{"compound": "clean (0001) facet of Ru", "system": "reaction MoO2Cl2 → MoO2Cl* + Cl* at a full inhibitor layer of bis(dimethylamino)dimethylsilane (bound by SiMe2(NMe2)2 → SiC6H17N2* + ½ H2; 1.9 per nm²), less one molecule per cell,, surface cell area 1.57 nm²", "method": "r²SCAN+rVV10", "remark": "not checked against measurements", "reaction energy (from the separated reactants to the adsorbed products) [eV]": -4.36}
{"compound": "clean TiN(100)", "system": "reaction [C4H9S]* + MoF6 → F* + [C4H9S]MoF5* at a full inhibitor layer of butanethiol (bound by BuSH → C4H9S* + ½ H2; 5.6 per nm²), surface cell area 1.78 nm²", "method": "r²SCAN+rVV10", "remark": "not checked against measurements; in the adsorbed product the ligand only bridges to the surface; other bonds change too; the reference layer relaxed to a lower form", "reaction energy (from the separated reactants to the adsorbed products) [eV]": -1.74}
{"compound": "reaction CCHCHC* → CHCHC* + C* on Mo/Si-terminated tetragonal MoSi2(110)", "method": "optB88-vdW//rev-vdW-DF2", "remark": "not checked against measurements", "reaction energy (each species adsorbed separately) [eV]": -0.02}
{"compound": "4H-SiC(0001):F (1 F per top Si)", "system": "etch step (*C)3SiF + H(g) → Si-H-C, with the radical bridging the two atoms whose bond has parted (H• breaking the Si-C back bond, from the C side), cell area 0.98 nm²", "method": "r²SCAN+rVV10", "remark": "not checked against measurements; on the hexagonally stacked one of this polytype's two terraces", "reaction energy (from the separated reactants to the product) [eV]": 0.90}
{"compound": "SiHF2* → SiHF* + F* on the Ni/Si-terminated NiSi(010) surface (lattice parameters b < a < c)", "method": "optB88-vdW//rev-vdW-DF2", "remark": "not checked against measurements", "reaction energy (each species adsorbed separately) [eV]": -0.47}
{"compound": "model SiOCH: methylated a-SiO2, 2.8 Si-CH3 nm⁻², 1.4 OH nm⁻²", "system": "reaction O-H* + benzaldehyde → O-(benzaldehyde·H)*, surface cell area 1.45 nm²", "method": "ωB97M-V//r²SCAN+rVV10 with a CCSD(T) cluster correction", "remark": "not checked against measurements; one patch of a glass that a learned potential made; the slab may have a lower form", "reaction energy (from the separated reactants to the adsorbed products) [eV]": -0.64}
{"compound": "CH3C(O)CHC(O)CHO(a) → CH3C(O)CHC(O)CO(a) + H(a) on the Cu(111) facet", "method": "rev-vdW-DF2", "remark": "not checked against measurements", "reaction energy (each species adsorbed separately) [eV]": 0.46}
{"compound": "SiFN(CH3)2* → N(CH3)2* + SiF* on Si-terminated NiSi2(111)", "method": "optB88-vdW//rev-vdW-DF2", "remark": "not checked against measurements", "reaction energy (each species adsorbed separately) [eV]": 0.33}